First-principles data

Cr₂I₂ClBr₃, sheet by HSE06 (remark: doubtful: it includes the strain energy of another functional's geometry) -> energy of mixing from Cr2Cl3Br3 and Cr2I3Br3 as such sheets 0.864 meV/atom